First-principles data

[DFT (r2SCAN)] PtCuO2 [R-3m] (remark: doubtful): enthalpy of formation = -0.59 eV per atom
[SevenNet-l3i5 (machine-learned potential)] Cs2NaIrCl6 [Fm-3m]: enthalpy of formation = -1.41 eV per atom